DFT results

At the DFT-r2SCAN level, Nb3Si2 in P4/mbm, No. 127 shows a heat of formation of -0.70 eV/atom.